Computed values

a free-standing (001) film of 6 cation layers cut from polar orthorhombic (Pca21) ZrO2 (polar axis c, with 1 × (O replaced by 2 F) on each face per 27 Å² cell, faces named by its polarization as cut) was studied in HSE06 on r2SCAN+rVV10 geometries (remark: not checked against measurements; the film left that phase as it relaxed, and what it became depends on the search; rough, as the bare film leaves this phase), where its reaction energy relative to the bare film per O replaced by 2 F, consuming HF and releasing H2O (negative if favorable) equals -2.930 eV.
a free-standing (111) film of 5 cation layers cut from polar orthorhombic (Pca21) Hf0.5Zr0.5O2 (polar axis c, Hf and Zr in alternate planes, with 6 H2O taken up on each face per 45 Å² cell) was studied in LDA on r2SCAN+rVV10 geometries (remark: the same calculation in r2SCAN+rVV10 missed its lab check; includes the effect of the field from its faces' net charge), where its [E(slab + n H2O) − E(bare slab) − n E(H2O)]/n equals -1.358 eV.
Within PBEsol on r2SCAN+rVV10 geometries, a polar o-phase (Pca21) HfO2 (001) film with 8 layers of metal ions and vacuum on both sides (polar axis c, 1×2 cell, with 1 × (O²⁻ added on the positive face and O²⁻ taken off on the negative face) per 52 Å² cell) (remark: not checked against measurements; rough, as the bare film leaves this phase) is found to have a (E − E_bare)/N for N charge pairs placed on the film's surfaces of 3.466 eV.